L12 Pt3In (Pm-3m), substitutional silver impurity at the platinum site (AgPt), substituted fraction x = 1/24
functional: PBEsol
substitution energy: 0.35 eV

hexagonal InGaO3, substitutional copper impurity at the gallium site (CuGa), substituted fraction x = 1/6
functional: PBEsol
remark: doubtful: two programs disagree under PBEsol
substitution energy: 4.11 eV

Hf4InSn (P4/mcc), substitutional zirconium impurity at the hafnium site (ZrHf), substituted fraction x = 1/16
functional: r2SCAN+rVV10
remark: doubtful: it includes the strain energy of another functional's geometry
substitution energy: -0.22 eV

delafossite AgInO2 (R-3m), Bi substituting for Ag, 1 in 7
functional: rev-vdW-DF2
remark: doubtful: it includes the strain energy of another functional's geometry
substitution energy: 0.35 eV

K2HfH6 (P-62m), Rb substituting for K, 1 in 12
functional: PBEsol
substitution energy: 0.19 eV

Ga6NP2As3 (Pm), C substituting for N, 1 in 4
functional: PBEsol
substitution energy: 1.66 eV

Ge2S3Se (Cm), I substituting for Se, 1 in 6
functional: LDA
remark: doubtful: it includes the strain energy of another functional's geometry
substitution energy: 0.38 eV

TaNb2Ru5 (Pbam), substitutional tungsten impurity at the tantalum site (WTa), substituted fraction x = 1/4
functional: rev-vdW-DF2
remark: doubtful: it includes the strain energy of another functional's geometry
substitution energy: 0.96 eV